Simulation summary

Formula	Space group	Method	Remark	Result
VOF	Pmn21	DFT-PBE	-	bulk modulus B$_{0}$ 151 GPa
intermetallic TiMnCu	#129	DFT-r2SCAN	-	density ρ 6.42 g/cm3; cohesive energy (E$_{coh}$) 4.02 eV per atom; DOS at the Fermi level 0.532 per eV per atom
intermetallic La$_{4}$Mg$_{2}$CuCd	#123	DFT-r2SCAN	-	formation energy -0.17 eV per atom
lanthanum cobalt boride LaCo$_{2}$B$_{2}$	#139	DFT-r2SCAN	-	density ρ 7.01 g/cm3; decomposition energy ΔE$_{d}$ (compound minus competing phases) -56 meV atom⁻¹; cohesive energy (E$_{coh}$) 5.59 eV per atom; DOS at the Fermi level 0.40 per eV per atom
barium lanthanum copper telluride BaLaCuTe$_{3}$	#63	HSEsol	-	calculated band-gap energy 1.28 eV
strontium indium oxide Sr$_{3}$InO	#221	DFT-PBE	-	average volume per atom 28.6 Å^3/atom
Nd$_{2}$CrN$_{3}$S	#129	DFT-r2SCAN	4f moments left out	magnetization M 0.00 Bohr magnetons per atom
barium hafnium titanium oxide Ba$_{3}$HfTi$_{2}$O$_{9}$	#194	DFT-r2SCAN	-	density ρ 6.62 g/cm3; decomposition energy ΔE$_{d}$ (compound minus competing phases) 6 meV atom⁻¹; cohesive energy (E$_{coh}$) 6.64 eV per atom